We ran rVV10 on monoclinic MgSbO₂F [P2₁/m, monoclinic] (uniaxial [001] strain of +1%) and found that its strain energy per atom is 0.321 meV/atom and its uniaxial normal stress (compression negative) is 0.709 GPa.